First-principles data

Q: What does rev-vdW-DF2 give for Ru(EtCp)(dmpd) adsorbed on Ru(10-15) precovered with 1.2 (EtCp) per nm² (1.69 nm² cell, dmpd: 2,4-dimethylpentadienyl)?
A: The shortest bond from adsorbate Ru to surface Ru is 2.50 Å, the shortest bond from adsorbate C to surface Ru is 2.15 Å, the longest C-C bond length within the adsorbate is 1.54 Å and the longest Ru-C bond length within the adsorbate is 2.44 Å.